Simulation summary

1. C12H4I4O2S4 (#2), at 4 GPa: r2SCAN+rVV10 (remark: without LO-TO splitting) highest optical phonon frequency at Γ 3247 cm-1
2. HfZrMoS6 (#162): TPSS (remark: doubtful: it includes the strain energy of another functional's geometry) relative energy E_rel (reference: P312 ordering) -21.19 meV per atom
3. Cr3Pt7 (#12): r²SCAN formation enthalpy -0.32 eV atom⁻¹
4. Ru3CoCu6Al2 (#8), +3% uniaxial strain along [010]: r²SCAN (remark: doubtful) volume per atom 12.5 Å³/atom